Calculated properties

Q: What does r2SCAN give for lutetium oxyfluoride (P2_1/c, #14)?
A: The energy of formation is -4.1 eV per atom.

Task: estimate the PBE result for PrCo4B3 (P4/nbm, #125).
Answer: energy of formation -0.2 eV per atom

Task: estimate the r2SCANh result for ZnBeGe2N4 (Amm2, #38).
Answer: energy of formation -0.5 eV per atom

Q: What does r2SCAN+U give for MnPd2O4 (I4_1/amd, #141)?
A: The energy of formation is -0.9 eV per atom.